DFT results

Within r2SCAN+rVV10, Sr$_3$S$_2$I$_2$ (space group C2/m, No. 12) is found to have an energy above the ground-state hull of 64 meV per atom, an atomisation energy per atom of 4.32 eV atom⁻¹, a D$_{calc}$ of 3.89 g cm⁻³ and a formation energy per atom including spin-orbit coupling of -2.183 eV atom⁻¹.